Simulation summary

1. HfAs2 (hafnium diarsenide) (P4/nmm, no. 129), interstitial H (H_{i}): r2SCAN M_tot(host cell + one H atom) − M_tot(host cell) 0.00 Bohr magnetons
2. Y5IrSn3 (Pnma), element: Ir: r2SCAN E_surf for the lowest-energy termination of the most easily formed face 1.04 J/m^2, work function ϕ of the energetically favoured termination of the easiest-to-form crystal face 4.71 eV, proportion of iridium on the lowest-energy crystal face as viewed from above 13 %
3. Be4B6O13 (P3, no. 143): HSE06 volume per atom 8.1 Å3/atom
4. VO(AsO4) (P21/c), (010) surface: r²SCAN+rVV10 surface formation energy 0.60 J/m^2
5. Ba4SrH4(CN2)3 (P4/mbm, no. 127), gap: HSE06, wavelength: 589, thickness: 500: r²SCAN with independent particles and HSE06's gap polarization anisotropy of the absorption onset 0.11 eV, absorption coefficient at 589 nm 0.00 per μm, maximum theoretical power conversion efficiency (PCE) of a solar absorber layer 500 nm thick 0.3 %, ε_∞ (IPA) 3.62, Abbe number V_d 23.9
6. Sn2Na4Si3O12 (R-3c, no. 167): r2SCAN magnetization M 0.00 μB/atom
7. RhY2As2 (P63/mmc, no. 194): r2SCAN mass density 6.51 g/cc, formation energy with respect to competing phases 92 meV/atom, cohesive energy per atom 5.28 eV/atom, density of states at the Fermi energy 0.56 per eV per atom
8. Sr2TeBr2 (P-3m1): r²SCAN+rVV10 ΔH_f -2.24 eV/atom
9. Ga3AsS3 (Pmn21, no. 31): r2SCAN ΔH_f -0.69 eV/atom
10. PbK2OTe (P-1, no. 2), N-on-O substitution (N_{O}): r²SCAN, against HSE06's band edges defect donor level below the conduction band edge 2.49 eV, dopant acceptor ionisation energy from the valence-band edge 1.31 eV, deepest defect energy level (above the VBM or below the CBM, whichever is closer) 1.23 eV
11. TiHfN2I2 (P2/c, no. 13): HSE06 calculated bandgap 1.38 eV
12. AuMnB (Cmcm, no. 63): r2SCAN volume per atom 12.1 Å3/atom
13. Y4Pb2N3 (R-3m, no. 166): r2SCAN volume per atom 19.4 Å3/atom
14. Fe2Pb8O11 (P4/nnc, no. 126): r2SCAN magnetization M 0.00 μB/atom
15. GaNaTe2 (I4/mcm, no. 140): r²SCAN+rVV10 calculated bandgap 0.48 eV
16. Nd23Al6Zr5N24 (P-3m1): r2SCAN mass density 7.13 g/cc, formation energy with respect to competing phases 57 meV/atom, density of states at the Fermi energy 0.22 per eV per atom